DFT results

Formula  Space group  Case  Method  Remark  Result
Cu₅Zr  F-43m, No. 216  r2SCAN lattice parameters and atomic positions  LAK + Boltzmann transport with a constant mean free path  the same calculation in r2SCAN missed its lab check; the mean Hall coefficient's sign depends on the scattering that is assumed  ordinary low-field Hall coefficient R_H at 295 K (negative for electrons) 0.377 ×10⁻¹⁰ m³/C
PtBaP  P2₁3, No. 198  r2SCAN lattice parameters and atomic positions  HSE06 + Boltzmann transport with a constant mean free path  the same calculation in r2SCAN missed its lab check; the mean Hall coefficient's sign depends on the scattering that is assumed  ordinary low-field Hall coefficient R_H at 295 K (negative for electrons) 28.7 ×10⁻¹⁰ m³/C
GaLa₃Br₃  Pm-3m, No. 221  r2SCAN lattice parameters and atomic positions  PBEsol + Boltzmann transport with a constant mean free path  the same calculation in r2SCAN missed its lab check; without dispersion, so weakly bound layers or chains may lie too far apart  ordinary low-field Hall coefficient R_H at 295 K (negative for electrons) -6.96 ×10⁻¹⁰ m³/C
Pt₂LuB  P6₂22, No. 180  r2SCAN lattice parameters and atomic positions  PBEsol + Boltzmann transport with a constant relaxation time  the same calculation in r2SCAN missed its lab check on Hall coefficients for a constant mean free path; the mean Hall coefficient's sign depends on the scattering that is assumed  ordinary Hall effect (OHE) coefficient in a weak a-axis magnetic field at 295 K (negative for electrons) -6.81 ×10⁻¹⁰ m³/C; low-field ordinary Hall coeff. (295 K, B ∥ c, n-type negative) 5.75 ×10⁻¹⁰ m³/C; orientationally averaged weak-field ordinary Hall coefficient at 295 K -2.63 ×10⁻¹⁰ m³/C
D019 Ir₃W  P6₃/mmc, No. 194  r2SCAN lattice parameters and atomic positions  r²SCAN + Boltzmann transport with a constant mean free path  this method missed its lab check; a component's sign depends on the scattering that is assumed; the bands' parts of the mean Hall coefficient nearly cancel, so unequal scattering could change even its sign  ordinary Hall effect (OHE) coefficient in a weak a-axis magnetic field at 295 K (negative for electrons) -0.691 ×10⁻¹⁰ m³/C; low-field ordinary Hall coeff. (295 K, B ∥ c, n-type negative) 2.99 ×10⁻¹⁰ m³/C; orientationally averaged weak-field ordinary Hall coefficient at 295 K 0.537 ×10⁻¹⁰ m³/C
B2 ZnRh  -  r2SCAN lattice parameters and atomic positions  HSE06 + Boltzmann transport with a constant relaxation time  the same calculation in r2SCAN missed its lab check on Hall coefficients for a constant mean free path  ordinary low-field Hall coefficient R_H at 295 K (negative for electrons) 1.19 ×10⁻¹⁰ m³/C
Ti2Rh6B  Fm-3m  r2SCAN structure  r²SCAN + SOC + Boltzmann transport with a constant mean free path  the same calculation in r2SCAN missed its lab check  ordinary low-field Hall coefficient R_H at 295 K (negative for electrons) 0.136 ×10⁻¹⁰ m³/C
Cu2TiAl  Fm-3m  r2SCAN structure  r²SCAN + Boltzmann transport with a constant mean free path  this method missed its lab check  ordinary low-field Hall coefficient R_H at 295 K (negative for electrons) -1.97 ×10⁻¹⁰ m³/C
NiYSi₃  Cmmm, No. 65  r²SCAN geometry, a < c < b setting  HSE06 + Boltzmann transport with a constant mean free path  the same calculation in r2SCAN missed its lab check; a component's sign depends on the scattering that is assumed; so anisotropic that a polycrystal's value can lie far from the mean  ordinary Hall effect (OHE) coefficient in a weak a-axis magnetic field at 295 K (negative for electrons) -1.02 ×10⁻¹⁰ m³/C; weak-field ordinary Hall coefficient at 295 K with the magnetic field along the b axis 4.85 ×10⁻¹⁰ m³/C; low-field ordinary Hall coeff. (295 K, B ∥ c, n-type negative) -4.78 ×10⁻¹⁰ m³/C; orientationally averaged weak-field ordinary Hall coefficient at 295 K -0.319 ×10⁻¹⁰ m³/C
RuNbP  Pnma, No. 62  r²SCAN geometry, b < a < c setting  HSE06 + Boltzmann transport with a constant relaxation time  the same calculation in r2SCAN missed its lab check on Hall coefficients for a constant mean free path; so anisotropic that a polycrystal's value can lie far from the mean  ordinary Hall effect (OHE) coefficient in a weak a-axis magnetic field at 295 K (negative for electrons) -1.37 ×10⁻¹⁰ m³/C; weak-field ordinary Hall coefficient at 295 K with the magnetic field along the b axis -8.20 ×10⁻¹⁰ m³/C; low-field ordinary Hall coeff. (295 K, B ∥ c, n-type negative) -12.7 ×10⁻¹⁰ m³/C; orientationally averaged weak-field ordinary Hall coefficient at 295 K -7.43 ×10⁻¹⁰ m³/C
Al₄Zr₂C₅  R-3m, No. 166  r2SCAN lattice parameters and atomic positions  LAK + Boltzmann transport with a constant mean free path  the same calculation in r2SCAN missed its lab check; so anisotropic that a polycrystal's value can lie far from the mean  ordinary Hall effect (OHE) coefficient in a weak a-axis magnetic field at 295 K (negative for electrons) 15.9 ×10⁻¹⁰ m³/C; low-field ordinary Hall coeff. (295 K, B ∥ c, n-type negative) -4.56 ×10⁻¹⁰ m³/C; orientationally averaged weak-field ordinary Hall coefficient at 295 K 9.09 ×10⁻¹⁰ m³/C
β-lanthanum  -  r2SCAN lattice parameters and atomic positions  r²SCAN + SOC + Boltzmann transport with a constant relaxation time  the same calculation in r2SCAN missed its lab check on Hall coefficients for a constant mean free path; the structure isn't fully relaxed; the lattice has imaginary phonons at 295 K in one or more functionals  ordinary low-field Hall coefficient R_H at 295 K (negative for electrons) -0.305 ×10⁻¹⁰ m³/C
Ni₃Te₂  P2₁/m, No. 11  r²SCAN geometry, b < a < c setting  r²SCAN + Boltzmann transport with a constant relaxation time  this method missed its lab check on Hall coefficients for a constant mean free path; a component's sign depends on the scattering that is assumed  orientationally averaged weak-field ordinary Hall coefficient at 295 K 1.97 ×10⁻¹⁰ m³/C
L12 Ir₃Nb  -  r2SCAN lattice parameters and atomic positions  PBEsol + Boltzmann transport with a constant relaxation time  the same calculation in r2SCAN missed its lab check on Hall coefficients for a constant mean free path  ordinary low-field Hall coefficient R_H at 295 K (negative for electrons) 3.00 ×10⁻¹⁰ m³/C
BaIr2P2  I4/mmm  r2SCAN structure  r²SCAN + SOC + Boltzmann transport with a constant mean free path  the same calculation in r2SCAN missed its lab check; a component's sign depends on the scattering that is assumed  ordinary Hall effect (OHE) coefficient in a weak a-axis magnetic field at 295 K (negative for electrons) -0.080 ×10⁻¹⁰ m³/C; low-field ordinary Hall coeff. (295 K, B ∥ c, n-type negative) 0.250 ×10⁻¹⁰ m³/C; orientationally averaged weak-field ordinary Hall coefficient at 295 K 0.030 ×10⁻¹⁰ m³/C
Ga₃Ni₂  P-3m1, No. 164  r2SCAN lattice parameters and atomic positions  LAK + Boltzmann transport with a constant mean free path  the same calculation in r2SCAN missed its lab check  ordinary Hall effect (OHE) coefficient in a weak a-axis magnetic field at 295 K (negative for electrons) 2.26 ×10⁻¹⁰ m³/C; low-field ordinary Hall coeff. (295 K, B ∥ c, n-type negative) 3.54 ×10⁻¹⁰ m³/C; orientationally averaged weak-field ordinary Hall coefficient at 295 K 2.69 ×10⁻¹⁰ m³/C